## Ge₂SbGaTe₅ in P3m1
vdW-DF-C09 results
average DOS within approximately ±0.2 eV of the Fermi level: 0.260 states/eV per atom

## CuSnO2, sheet, -1% uniaxial strain along a shortest lattice vector
PBE+D3(BJ)+U results
remark: doubtful
average DOS within approximately ±0.2 eV of the Fermi level: 0.235 states/eV per atom

## gold gallium oxide (AuGaO₂) in P4mm
SCAN results
average DOS within approximately ±0.2 eV of the Fermi level: 0.420 states/eV per atom

## L12 TiAl3 in Pm-3m
DFT-PBEsol results
average DOS within approximately ±0.2 eV of the Fermi level: 0.583 states/eV per atom
⟨v_F⟩: 5.115 10⁵ m/s
G_H: 74.34 GPa
polycrystalline Young's modulus (Hill): 182.8 GPa
elastic stiffness coefficient c11: 196.7 GPa
elastic stiffness coefficient c12: 70.78 GPa
experiment: TiAl3 (tI8, I4/mmm): shear modulus 93 GPa (polycrystal, average of single-crystal constants); TiAl3 (I4/mmm): Young's modulus 215 GPa

## PdCuSn₈ intermetallic in C222
DFT-PBE results
average DOS within approximately ±0.2 eV of the Fermi level: 0.431 states/eV per atom

## palladium nickel germanide (Pd₅NiGe₃) in Amm2, under uniaxial strain of +3.6% in the [010] direction
revTPSS results
average DOS within approximately ±0.2 eV of the Fermi level: 0.237 states/eV per atom

## Zr₃Co₃Ge₂Si in P-6, in the Ti₃Co₃Ge₂Si lattice
DFT-PBEsol results
average DOS within approximately ±0.2 eV of the Fermi level: 0.623 states/eV per atom

## Os in P63/mmc
DFT-r2SCAN results
average DOS within approximately ±0.2 eV of the Fermi level: 0.565 states/eV per atom
⟨v_F⟩: 8.266 10⁵ m/s

## cubic Laves phase ZrMn₂, ISPIN = 1
DFT (LDA) results
average DOS within approximately ±0.2 eV of the Fermi level: 1.816 states/eV per atom
total energy relative to the ferromagnetically initialized calculation: 0.00 meV per Mn atom

## gold vanadium oxide (Au₄VO₄) in I-42m
DFT-PBEsol results
average DOS within approximately ±0.2 eV of the Fermi level: 0.363 states/eV per atom

## scandium lead carbide (Sc₃PbC) in Pm-3m, (001)-plane biaxial strain: +1.5%, cell clamped out of plane
optB88-vdW results
average DOS within approximately ±0.2 eV of the Fermi level: 0.551 states/eV per atom

## cubic ReO₃, at a pressure of 15 GPa
DFT-PBEsol results
remark: doubtful
average DOS within approximately ±0.2 eV of the Fermi level: 0.207 states/eV per atom

## zirconium titanium nickel silicide (ZrTi₂NiSi₄) in Pm
DFT-PBE results
average DOS within approximately ±0.2 eV of the Fermi level: 0.574 states/eV per atom

## Sc₂V₂NiCu intermetallic in P4/mmm, in the Sc₂V₂NiAg lattice
DFT-PBEsol results
average DOS within approximately ±0.2 eV of the Fermi level: 1.000 states/eV per atom

## copper gold oxide (CuAuO₂) in R-3m, at a pressure of 2 GPa
DFT-r2SCAN results
average DOS within approximately ±0.2 eV of the Fermi level: 0.297 states/eV per atom
⟨v_F⟩: 3.845 10⁵ m/s
spin polarization P close to the Fermi level: -3.45 %
maximum atom-resolved spin moment: 0.840 μ_B

## NiW intermetallic in R-3m
DFT-PBE results
average DOS within approximately ±0.2 eV of the Fermi level: 1.076 states/eV per atom
⟨v_F⟩: 4.317 10⁵ m/s
elastic stiffness coefficient c11: 299.4 GPa
elastic stiffness coefficient c12: 328.6 GPa
elastic stiffness coefficient c13: 136.5 GPa
elastic stiffness coefficient c33: 436.7 GPa